HfZrRu2Bi2 (P-4m2) by HSE06 (remark: without LO-TO splitting) → highest optical phonon frequency at Γ 194 cm⁻¹